Computed values

Within MACE-MPA-0+D3(BJ) (machine-learned potential), wolframite InTaO4 is found to have an enthalpy of formation of -2.57 eV atom⁻¹.
SnPb3O4 [I4mm] was studied in PBE+D3(BJ), where its calculated density equals 8.526 g/cm³, its mean nearest-neighbour (NN) spacing equals 2.263 Å, its cell parameter a equals 5.628 Å, its lattice parameter c equals 9.891 Å, its average distance from Pb to its 4 nearest neighbors equals 2.350 Å and its average distance from Sn to its 4 nearest neighbors equals 2.211 Å.
Within PBEsol, a copper substitutional on lead (next to 5 S and 1 Te) in Pb7S5Te2 [P-1] (1 in 14) is found to have a substitutional energy of 1.54 eV.
Within PBEsol, the (11-20) surface of CdZnS2 [R3m] (9.8 Å film) is found to have a CBM depth below vacuum of 4.12 eV.
Al3GaAs4 [Cm] was studied in LDA, where its average distance from Ga to its 4 nearest neighbors equals 2.444 Å and its average distance from Al to its 4 nearest neighbors equals 2.439 Å.
Ti5CN4 [Immm] was studied in PBE, where its density of electronic states g(E) within roughly 0.2 eV on either side of the Fermi level equals 0.385 states/eV per atom.
Within PBE+D3(BJ), GaSBr [Pmmn] is found to have a calculated band gap E_g of 1.44 eV.
Within PBE0@PBE, a neutral Ga vacancy (site 2 of 5) in Ga5AlN6 [Cm] (36-atom cell) is found to have a calculated maximum bandgap in the neighbourhood of the Fermi energy of 1.575 eV, a calculated HOMO-LUMO gap of 0.955 eV, a total magnetic moment per cell of 3 μ_B and a largest single-site spin moment (m_max) of 0.233 μ_B.
The (010) surface of Co3NiSi2 [P2_1/m] (7.3 Å film) was studied in r2SCAN+rVV10, where its work function equals 5.00 eV.
Within PBE, the (110) surface of W2CoNi [Pmmm] (6.5 Å film) is found to have a surface energy γ of 2.64 J/m^2.
Within PBE+D3(BJ), InGaSe2 [P-3m1] is found to have a conduction-band effective mass of 0.08 m_0.
Within PBEsol, the (110) surface of NaCl-type SrO (3.6 Å film) is found to have a surface energy γ of 0.96 J/m^2.
Within r2SCAN, TiP-type HfP [P6_3/mmc] is found to have a volume per atom of 18.0 Å³/atom.
A tantalum substitutional on titanium in Ba2ZrTiO6 [Amm2] (1 in 4) was studied in LDA (remark: doubtful: the moment doesn't fit the electron count, so bands are partly filled on this k-mesh), where its total magnetic moment per cell equals 0.556 μ_B and its largest single-site spin moment (m_max) equals 0.143 μ_B.
TiMoC [P3m1] was studied in PBEsol, where its density of electronic states g(E) within roughly 0.2 eV on either side of the Fermi level equals 0.650 states/eV per atom and its Fermi velocity averaged over the Fermi surface equals 2.003 10⁵ m/s.
Within PBEsol, the (010) surface of GeZrO4 [Cmmm] (6.7 Å film) is found to have an E_vac − E_VBM of 7.52 eV.